Simulation summary

the reaction CHCCHCO* → CCCHCO* + H* on Ru(10-11) by r2SCAN+rVV10//rev-vdW-DF2 (remark: the same calculation in rev-vdW-DF2 missed its lab check) => activation barrier from the adsorbed reactant 1.02 eV, energy of the transition state relative to the gas-phase reactant -4.77 eV